Simulation summary

Crystal	Space group	System	Theory	Remark	Result
Cd4HgSe2Te3	R3m	(010) surface, 9.0 Å film	HSE06	-	theoretical band gap Eg 1.92 eV
alpha-stannous oxide	#129	-	LDA (VWN)	-	D(E) averaged from about 0.4 eV below to about 0.4 eV above EF 0.054 states/eV per atom
MoW2(001)	#63	11.1-Å-thick slab	mTASK	-	WF 4.14 eV
PbSr4O5	#79	neutral missing Pb atom, relative to the pure elements, supercell of 40 atoms	LDA	doubtful: it includes the strain energy of another functional's geometry	formation energy 2.22 eV
RbMgSb	P4/nmm	(100) surface, 17.0 Å film	r²SCAN+D3(BJ)	-	ionization energy 3.56 eV
Al3Ni2IrY3	#189	-	HSE06	-	D(E) averaged from about 0.4 eV below to about 0.4 eV above EF 0.578 states/eV per atom
Rh7Yb4Sb6	#229	Sb-site In, 1 of 24 replaced	PBEsol	doubtful: two programs disagree under PBEsol	D(E) averaged from about 0.4 eV below to about 0.4 eV above EF 3.843 states/eV per atom
ZnNbF6	R-3	(11-20) surface, 10.5 Å film	LDA	doubtful: the gap is so narrow that the bands may be crossed or inverted	theoretical direct band gap 0.075 eV
Zr5NbAu2	P-4m2	-	MACE-MPA-0 (machine-learned potential)	-	E_form -0.29 eV atom⁻¹
AlFe5V4(110)	#123	8.0-Å-thick slab	r²SCAN+rVV10	doubtful: it includes the strain energy of another functional's geometry	γ_surf 2.67 J m-2
GdLuO3	Pnma	(001) surface, 8.4 Å film	PBEsol+SOC	-	γ_surf 1.29 J m-2
GaBiO3	#54	Bi-site Zr, 1 of 8 replaced	r2SCAN	-	a-axis length 5.475 Å; unit cell dimension b 5.038 Å; unit cell dimension c 9.986 Å; mean dopant–neighbour distance over the 4 closest atoms 2.108 Å; volume change per atom -1.058 %
In2ZnPdIr2TiHf2	#38	-	PET-MAD-S 1.6 (machine-learned potential)	-	E_form -0.67 eV atom⁻¹
Al2Mg6Sr	#123	Sr-site K, 1 of 4 replaced	rev-vdW-DF2	doubtful: it includes the strain energy of another functional's geometry	ΔE_sub 1.39 eV
Hf4N5	I4/m	neutral N vacancy (4-fold site), 36-atom cell	HSE12	-	D(E) averaged from about 0.4 eV below to about 0.4 eV above EF 0.179 states/eV per atom
V6WO12	R-3	neutral O interstitial, 38-atom cell, from the pure elements	HSE06	doubtful: it includes the strain energy of another functional's geometry	formation energy -0.32 eV
Cd2ZnMg3Se3Te3	#8	-	PET-MAD-S 1.6 (machine-learned potential)	-	volume 29.7 Å^3/atom
ThNiAl	P-62m	(10-10) surface, 6.0 Å film	rVV10	doubtful: it includes the strain energy of another functional's geometry	γ_surf 1.63 J m-2
ZnSe (zinc(II) selenide)	#136	Se-site Sb, 1 of 16 replaced	PET-OMAD-S (machine-learned potential)	-	ΔE_sub 2.26 eV
AlIn4N3P2(11-20)	#160	3.7-Å-thick slab	BEEF-vdW	doubtful: it includes the strain energy of another functional's geometry	γ_surf 0.37 J m-2
NbBa2N3(001)	#15	19.7-Å-thick slab	HSE06	-	theoretical band gap Eg 2.78 eV
Ca2Ru3O8	P1	-	AM05	doubtful: the moment doesn't fit the electron count, so bands are partly filled on this k-mesh	theoretical electronic gap between occupied and empty levels 0.000 eV
GaAu(100)	#62	12.1-Å-thick slab	PBEsol+D3	doubtful	D(E) averaged from about 0.2 eV below to about 0.2 eV above EF 0.325 states/eV per atom
Y3PdZn3Ge2	P31m	neutral Zn-on-Ge antisite, 54-atom cell, from the pure elements	HSE06	doubtful: it includes the strain energy of another functional's geometry	formation energy 1.55 eV
TlAt	Fm-3m	neutral Tl vacancy, 32-atom cell, Tl-rich	PBEsol	doubtful	formation energy 1.25 eV
CdI2-type SiS2	P-3m1	-	r²SCAN+D3(BJ)	-	theoretical width of the largest electronic gap close to EF 1.756 eV; theoretical electronic gap between occupied and empty levels 1.756 eV
Ti2Nb2NiCu3	Pmm2	-	SevenNet-0 (machine-learned potential)	-	G_VRH 31.87 GPa; E_VRH 90.12 GPa; highest Gamma-point phonon wavenumber of the calculated cell 253.5 cm^-1; isotropic Poisson ratio (VRH) 0.414; longitudinal wave speed cL in a polycrystal 5.343 km/s; transverse sound velocity vt of the polycrystalline aggregate 2.049 km/s
beta-indium monoselenide	-	Se-site Ta, 1 of 16 replaced	rVV10	doubtful: the moment doesn't fit the electron count, so bands are partly filled on this k-mesh	net spin magnetization integrated over the cell 0.779 μB; largest atomic spin magnetic moment 0.283 μB
SnLa6O12	#148	-	r2SCAN	-	D(E) averaged from about 0.4 eV below to about 0.4 eV above EF 1.004 states/eV per atom
Al2La3Mg	#164	neutral missing La atom (next to 4 Al and 4 Mg), relative to the pure elements, supercell of 48 atoms	PBEsol	-	formation energy 1.29 eV
Cd4Hg2SeTe5	P3m1	neutral Te-on-Hg antisite (next to 1 Se and 3 Te), 36-atom cell, from the pure elements	HSE06	-	formation energy 1.91 eV
RhNb2S6	#12	2D sheet, 1L nanosheet	rMS-RPBEl	doubtful: it includes the strain energy of another functional's geometry	E_form -0.76 eV atom⁻¹